First-principles data

crystal  space group  case  functional  remark  result
cubic TaCo2  Fd-3m  -  DFT-r2SCAN  -  mean density of states in a window of roughly ±0.4 eV centred on E_F 1.005 states/eV per atom; DOS spin polarization near E_F 1.35 %; highest spin moment of any atom 1.397 Bohr magnetons
rhombohedral Li3CuCl4  R3m  -  MACE-MPA-0 (machine-learned potential)  -  heat of formation -1.57 eV per atom
Ta3Nb2Se4  Cm  -  DFT-r2SCAN  -  heat of formation -0.63 eV per atom
tetragonal TiAl3  I4/mmm  bismuth substituting for titanium (site 2 of 2), 25% Bi doping  rev-vdW-DF2  -  mean density of states in a window of roughly ±0.4 eV centred on E_F 0.375 states/eV per atom
BaSrPt2Ga2  P-3m1  (11-20) surface, 6.5 Å film  DFT-r2SCAN  -  mean density of states in a window of roughly ±0.2 eV centred on E_F 0.499 states/eV per atom
tetragonal MgZn3Se4  I-42m  -  DFT-r2SCAN  -  a-axis lattice constant 5.741 angstrom; c 11.46 angstrom
tetragonal Ti4Pd4Au3  I4/mmm  -  DFT-PBEsol  -  mean density of states in a window of roughly ±0.4 eV centred on E_F 0.713 states/eV per atom
Nb5Sn  Cmmm  (100) surface, 4.6 Å film  DFT-HSE06  doubtful: it includes the strain energy of another functional's geometry  E_surf 2.06 J/m^2
monoclinic MgH4O2I2  C2/m  -  DD-r²SCANH  -  computed largest spacing between adjacent energy levels near the Fermi level 6.435 eV; computed HOMO-LUMO gap 6.435 eV
tetragonal Hf2SiGe  P4/mmm  -  sX-LDA  doubtful: it includes the strain energy of another functional's geometry  excess enthalpy over a mechanical mixture of Fm-3m HfSi and Fm-3m HfGe 3.219 meV atom⁻¹
MgCd3Hg2Te6  P3m1  Ag substituting for Cd (site 1 of 3), 1 in 9  DFT (LDA)  doubtful: it includes the strain energy of another functional's geometry  substitutional energy 1.12 eV
FeF2  -  (001) film, about 10 Å thick, with H for the outermost F  DFT-r2SCAN  -  total magnetic moment per atom 1.33 Bohr magnetons per atom